Simulation summary

[AM05] Cd2Zn3S2Se3 (Cm), neutral antisite S on the Se sublattice (S_Se) (next to 4 Zn), supercell size: 30 atoms, reference: pure elements (remark: doubtful: it includes the strain energy of another functional's geometry): defect formation energy = -0.04 eV
[optPBE-vdW] Sc6In2N (Fm-3m), neutral N monovacancy (V_N), supercell size: 36 atoms, reference: pure elements (remark: doubtful: it includes the strain energy of another functional's geometry): defect formation energy = 4.66 eV